freestanding HfO2 membrane with (101) faces and 8 cation layers, derived from the monoclinic P21/c polymorph, double-sided H2O adsorption, 2 per side per 41 Å² cell by r²SCAN+rVV10 (remark: the same calculation in HSE06 missed its lab check; sensitive to the arrangement of H; the k-mesh can miss a band edge) -> average bulk-referenced IP of the two surfaces 7.11 eV
freestanding Hf0.5Zr0.5O2 membrane with (111) faces and 2 cation layers, derived from the monoclinic P21/c polymorph, alternating Hf/Zr layers, coverage of 4 H2O per 49 Å² surface cell on each side by r²SCAN+rVV10 (remark: the same calculation in HSE06 missed its lab check; sensitive to the arrangement of H; the k-mesh can miss a band edge) -> IE from the bulk valence band edge (higher-E_vac face) 6.51 eV, ionization energy from the bulk VBM at the surface with the lower vacuum level 6.35 eV
freestanding ZrO2 membrane with (100) faces and 4 cation layers, derived from the monoclinic P21/c polymorph, unpassivated by HSE06 on r²SCAN+rVV10 geometries (remark: not checked against measurements; the k-mesh can miss a band edge) -> mean ionization potential (IP) of the top and bottom surfaces 8.25 eV, E_ea averaged over the two sides 3.22 eV, calculated E_gap (counting any surface states) 5.03 eV